DFT results

H-covered Si0.75Ge0.25(001)-2×1, strained to the lattice of Si (−1.0%), reaction Si3H8(g) + H* → SiH3* + Si2H6(g) (exchange with a surface group; the molecule's Si atom gives one of its own H atoms to the leaving group, and takes the surface's) at a surface Si atom, 2.36 nm² cell by r²SCAN+rVV10 (remark: not checked against measurements; one random arrangement of the alloy) -> activation barrier from the adsorbed state 1.97 eV, transition state energy with respect to the isolated reactants 1.54 eV, ΔE‡_rev (adsorbed products) 2.02 eV, maximum uphill energy along the full pathway through desorption, from any state to any later one 1.97 eV
the reaction SiF3N(CH3)2* → SiF2N(CH3)2* + F* on Mo/Si-terminated tetragonal MoSi2(110) by r²SCAN+rVV10//rev-vdW-DF2 (remark: not checked against measurements) -> Δ_rE for separately adsorbed species -0.35 eV
Al_5 on NH-terminated TiN(111), NH filling every site of the next N layer, unreacted with the surface by RPBE (remark: the same calculation in r2SCAN+rVV10 missed its lab check; an idealized termination) -> energy of the heaped or upright form less the flat-lying form -1.74 eV
the gas-phase silylation CuI + Si2H6 → Cu(SiH3) + SiH3I by transition-state theory with Eckart tunneling on CCSD(T)//ωB97X-D3(BJ) (remark: not checked against measurements; overstated, as the saddle lies below the reactants; its basis overbinds saddles with such heavy atoms, so the barrier is probably too low) -> log10(k_∞/cm³ molecule⁻¹ s⁻¹) at 100 °C -13.5, log10(k_∞/cm³ molecule⁻¹ s⁻¹) at 200 °C -12.6, log10(k_∞/cm³ molecule⁻¹ s⁻¹) at 300 °C -12.3, log10(k_∞/cm³ molecule⁻¹ s⁻¹) at 400 °C -12.3
asymmetric 46.4° grain boundary (12 -11 5)/(16 -3 -5) (Σ29) in CsCl-type NiAl by PBEsol + Landauer transport (remark: the same calculation in r2SCAN missed its lab check on pure metals' clean boundaries; may not be converged) -> RA 0.638 fΩ m², electron reflection coefficient R (mean), (12 1̄1 5) side incidence 41.2 %, electron reflection coefficient R (mean), (16 3̄ 5̄) side incidence 38.2 %, area-normalized Landauer conductance 0.6217 ×10¹⁵ S/m²
gaseous SnF4(PH3), name: tetrafluoro(phosphine)tin by binary-encounter-Bethe (BEB) theory on Hartree-Fock orbitals with an ωB97M-V threshold (remark: not checked against measurements) -> maximum total ionisation cross section by electron impact 10.1 Å², electron energy at the peak of the ionisation cross section 100 eV
thermal ALD of Rh on Rh(211) from Rh(acac)(CO)2, then N2H4, doses: 10 Pa for 2 s then 100 Pa for 10 s, with 5 s purges, acac: acetylacetonate by a mean-field microkinetic model on optB88-vdW//rev-vdW-DF2 (worse than guessing on published processes) (remark: this model missed its lab check; every site acts as a step edge in the model; the precursor already loosens a ligand as it lands; the model has no sink for the precursor's carbon, so any that stays limits growth; the window has gaps) -> minimum ALD-window substrate temperature (50–400 °C scanned) 225 °C
Cl-terminated Si(100)-(2×1) (one Cl per dimer atom), surface Si atom (bonded to 3 Si, and to Cl of the adsorbate; 3.1 Å below the adsorbate-free surface's top heavy atom) beside reacted ClF3 (split into Cl (on Si) and 3 × F (on Si)), coverage 0.85 per nm² by r²SCAN+rVV10 (remark: other products may be lower) -> lower end of the Si–Si bond-length range 2.34 angstrom, d_max(Si–Si) 2.42 angstrom, Si(surface)-Cl(adsorbate) bond distance 2.09 angstrom
beta-Si₃N₄, vacant Si site, net spin 2 μB at charge 0 and 1 μB at charge -1 by DFT (r2SCAN) (remark: from an extrapolated curve; such values missed their lab check) -> structural relaxation energy of the q = 0 state from the atomic positions of the q = -1 state 0.55 eV, mean number of phonons emitted (Huang–Rhys factor) on relaxing in charge state 0 from the charge -1 geometry 7.3
near-interface V_O for SiO₂ on the polar c-plane faces of 4H-SiC, 3.5 Å into the amorphous SiO2 from interface 1, the Si face, (0001), of 4H-SiC against SiO2, total charge 0, reaction: Si-Si + H2 → Si-H + H-Si by RPBE (remark: one path at one site in one model; not checked against measurements) -> E_a (forward) 1.78 eV, barrier height for the reverse reaction 2.67 eV, reaction energy (negative = exothermic) -0.90 eV
a-InGaO (In:Ga = 1:1), O atom (bonded to 1 In and 2 Ga; 3.58 Å from the defect) at interstitial H (charge -1; as H on metal; nearest metals Ga at 1.7 Å, In at 2.0 Å, Ga at 2.7 Å, In at 3.3 Å and In at 3.3 Å) by DFT (r2SCAN) (remark: not checked against measurements; a learned potential made the glass; usually not the lowest form at this charge; without the cell's charged background, about 0.2 eV higher per unit of positive charge; with the core hole its sign may differ) -> initial-state ΔBE(O 1s) vs. the O mean in the defect-free film -0.42 eV, O 1s binding energy shift without final-state effects, relative to the same atom in the absence of the defect -0.37 eV
gas-phase reaction GeMe3(CH2tBu) → GeMe3 + CH2tBu by ωB97M-V//PBE0-D3(BJ) -> bond dissociation enthalpy at 298 K 323.3 kJ mol⁻¹, Gibbs free energy of reaction at 298 K and 1 bar 264 kJ mol⁻¹, Gibbs free energy of reaction at 500 K and 1 bar 222 kJ mol⁻¹, Gibbs free energy of reaction at 700 K and 1 bar 181 kJ mol⁻¹
Mo native oxide, modeled as a-MoO₃ with 4.1 OH/nm², reaction Ru(chd)(CO)3 → C9H7O3Ru* + H* (by C-H scission; Ru(chd)(CO)3 = tricarbonyl(1,3-cyclohexadiene)ruthenium), 1.46 nm² cell by optB88-vdW//r²SCAN+rVV10 (remark: not checked against measurements; one patch of a glass that a learned potential made) -> ΔE, separated reactants → adsorbed products -0.62 eV
polar o-phase (Pca21) ZrO₂ (101) film with 8 layers of metal ions and vacuum on both sides, polar axis c, with 1 × (Cl⁻ added on the positive face and H⁺ added on the negative face) per 37 Å² cell by r²SCAN+rVV10 (remark: not checked against measurements) -> interlayer relaxation between cation layers 1 and 2 relative to the bulk (numbered from the positive polar surface) -10.3 %, interlayer relaxation between cation layers 2 and 3 relative to the bulk (numbered from the positive polar surface) 3.5 %, interlayer relaxation between cation layers 3 and 4 relative to the bulk (numbered from the positive polar surface) -3.4 %, interlayer relaxation between cation layers 4 and 5 relative to the bulk (numbered from the positive polar surface) 2.3 %, interlayer relaxation between cation layers 5 and 6 relative to the bulk (numbered from the positive polar surface) -2.3 %, interlayer relaxation between cation layers 6 and 7 relative to the bulk (numbered from the positive polar surface) 5.2 %
InP, Li in an interstitial position, charge +1, no free-carrier scattering, 1e20 defects/cm³ by r²SCAN + T-matrix and Boltzmann transport (remark: this method missed its lab check on dopants that give free carriers; the defect's scattering is probably a little low) -> phonon thermal conductivity at 300 K including only the defect's force-constant perturbation and not its mass 42.8 W/(m K)
AlCl3 adsorbed on a free monolayer of WSe2, coverage 0.66 per nm², intact by rev-vdW-DF2//r²SCAN+rVV10 (remark: not checked against measurements; counts from the monomer, though the vapour can be largely dimers) -> binding energy to the surface (negative if bound) -0.69 eV
B2 RhY by RPBE + Boltzmann transport with electron-phonon scattering (remark: the same calculation in r2SCAN missed its lab check on Hall coefficients for a constant mean free path; may not be converged) -> ordinary R_H at 295 K (low-field limit, negative if electron-like) -0.026 ×10⁻¹⁰ m³/C
stack of α-In2Se3-type In2S3 (fourfold side down), α-In2Se3-type In2S3 (fourfold side up) and α-In2Se3-type In2S3 (fourfold side down) (bottom to top) in AbBcA BcAaB AbBcA stacking, sites lettered from the bottom, anions in capitals by rev-vdW-DF2 (remark: not checked against measurements) -> absolute VBM position (referenced to the vacuum above) -7.043 eV, E_CBM − E_vac (top side) -6.314 eV
Mo(110) with 0.9 F per nm² on its terrace, etch step *MoF4 + *F → MoF5(g) (the Mo is an adatom, and takes F from the terrace), 1.12 nm² cell by r²SCAN+rVV10 -> ZPE correction to the activation energy 0.00 eV
aqueous conversion of [Zn(C2H4N4)(H2O)5]²⁺ (octahedral, singlet, ligand bound by 1 ring N, protonated at ring N) to [Zn(C2H4N4)(H2O)4]²⁺ (trigonal bipyramidal, singlet, ligand bound by 1 ring N, protonated at ring N), balanced by liquid water; ligand, in any protonation state: 3-amino-1,2,4-triazole by ωB97M-V/SMD//B3LYP-D4 with no outer waters (remark: not checked against measurements) -> standard ΔG at 25 °C 10.0 kJ mol⁻¹
Al3Sc (space group Pm-3m), Mg on Sc's site at the antiphase boundary on (111), with a shift of 1/2[1-10] by r²SCAN (VASP) -> net atomic charge of Mg from Bader analysis, site nearest the fault plane 1.5 e, distance from Mg on the site closest to the fault plane to its nearest Al neighbor 2.851 angstrom, off-center displacement of Mg at the site closest to the fault plane 0.12 angstrom, QTAIM charge of Mg at a site remote from the fault 1.6 e, shortest Mg–Al bond length far from the fault 2.880 angstrom, off-center displacement of Mg far from the fault 0.00 angstrom
fluorine adatom on the clean ZrN (100) surface, coverage 0.73 per nm² by rev-vdW-DF2 -> d_min(F_ads-Zr_surf) 1.98 angstrom
bare RuAl(110), Cl atom (in Cl3Nb; bonded to Nb, and to Ru of the surface) of reacted NbCl5 (split into Cl3Nb (on Al and Ru) and 2 × Cl (on Al and Ru)), coverage 1.00 per nm² by r²SCAN+rVV10 (remark: other products may be lower) -> internuclear distance of the chlorine-niobium bond 2.41 angstrom, chlorine–ruthenium bond distance to the surface 2.43 angstrom, vertical distance above the highest heavy atom of the adsorbate-free surface 2.6 angstrom
cubic Cu (space group Fm3̄m), S in an interstitial position, most stable site, S next to 6 Cu, S taken from H2S with release of H2 by r²SCAN+rVV10 on rescaled r²SCAN geometries (remark: not checked against measurements) -> heat of solution without zero-point correction 2.91 eV, solution energy E_sol with r²SCAN ZPE 2.83 eV